Computed values

crystal  functional  result
negatively charged NV center in diamond at a strain of (+1%, +1%, +1%) and a ¹³C abundance of 2.5%  r²SCAN hyperfine tensors in a cluster-correlation expansion (single nuclei)  inhomogeneous dephasing time T$_2$* 0.468 µs
NV⁻ in 3C-SiC, 1.1% ¹³C and 3.7% ²⁹Si  r²SCAN hyperfine tensors in a cluster-correlation expansion  inhomogeneous dephasing time T$_2$* 0.532 µs; spin-echo decoherence time T2 1.60 ms